DFT results

compound, symmetry, case, method, remark, "shortest Ta-Ta distance (among the unstrained crystal's neighbours, at the highest stress) [Å]", "longest Ta-Ta distance (among the unstrained crystal's neighbours, at the highest stress) [Å]"
tantalum metal (Ta), "Im-3m, no. 229", "under (123)[-1-11] shear, all other stress components relaxed", r2SCAN meta-GGA, past the first instability in r2SCAN, 2.76, 3.64